Computed values

- hexagonal zinc oxide [#186], wurtzite structure, under a constant hydrostatic tension of 2 GPa, in shear on (0001) along [1-100], other stresses relaxed, stress and strain counted from the hydrostatic state: r²SCAN ΔV/V_0 at shear strain γ = 21% -2.1 %, ΔV/V_0 at shear strain γ = 24.5% -2.9 %, ΔV/V_0 at shear strain γ = 28% -3.8 %, ΔV/V_0 at shear strain γ = 31.5% -4.8 %, ΔV/V_0 at shear strain γ = 33.3% -5.4 %, ΔV/V_0 at shear strain γ = 35% -5.9 %
- BAs [F-43m], under a constant hydrostatic tension of 2 GPa, in tension along [100], other stresses relaxed, stress and strain counted from the hydrostatic state: r²SCAN volumetric strain at a tensile strain of 30% 28.9 %, volumetric strain at a tensile strain of 32.5% 31.5 %, volumetric strain at a tensile strain of 35% 34.1 %, volumetric strain at a tensile strain of 37.5% 36.5 %
- germanium [#227], ordered alloy with lead at a site fraction x = 1/16 on the germanium sublattice, neutral Ge15Pb cell of symmetry F-43m, in shear on (111) along [11-2], other stresses relaxed: r²SCAN ΔV/V_0 at shear strain γ = 21% -0.8 %, ΔV/V_0 at shear strain γ = 24.5% -1.2 %, ΔV/V_0 at shear strain γ = 28% -1.7 %, ΔV/V_0 at shear strain γ = 31.5% -2.3 %, ΔV/V_0 at shear strain γ = 35% -2.9 %, ΔV/V_0 at shear strain γ = 38.5% -3.9 %